DFT results

GaF3 in the amorphous phase, reaction Ga* + 3 F* + NH3(g) → Ga vacancy + GaF3(NH3)(g) at a top Ga atom (originally bonded to 5 F), 1.39 nm² supercell | RPBE//r2SCAN+rVV10 (remark: not checked against measurements; one site of one small amorphous model) | ΔE_rxn per atom removed (overall reaction) 0.38 eV
α-AlF3(01-12) carrying one AlF3 adspecies, reaction Al* + 3 F* + 2 CF3COOH(g) → AlF(CF3COO)2(g) + 2 HF(g) at the added Al atom (originally bonded to 5 F), 1.92 nm² supercell | HSE06-D3(BJ)//r2SCAN+rVV10 (remark: r2SCAN+rVV10 missed its lab check on which materials etch) | ΔE_rxn per atom removed (overall reaction) 3.12 eV
periodic bulk crystal of ScF3 in Pm-3m, etch reaction ScF3(s) + 2 NMe3(g) → ScF3(NMe3)2(g) | ωB97M-V//r2SCAN+rVV10 (remark: only r2SCAN+rVV10 has a lab check's verdict) | ΔE_rxn per atom removed (overall reaction) 0.85 eV
m-ZrO2(-111) fluorinated to 18.0 F per nm², reaction Zr* + 4 F* + 3 CH3COOH(g) → Zr vacancy + ZrF(CH3COO)3(g) + 3 HF(g) at a top Zr atom (originally bonded to 6 F; already out on the surface, 6.4 Å from its lattice site), with surface reconstruction, 1.33 nm² surface cell | RPBE//r2SCAN+rVV10 (remark: r2SCAN+rVV10 missed its lab check on which materials etch; the surface has many rebuilt forms, and lower ones may exist; the surface is metastable, as it has a lower form) | ΔE_rxn per atom removed (overall reaction) 1.95 eV